Calculated properties

Cs₃AgF₅ (P4/mbm) was studied in r²SCAN, where its average QTAIM charge of Cs equals 0.91 e, its average QTAIM charge of Ag equals 1.12 e and its average QTAIM charge of F equals -0.77 e.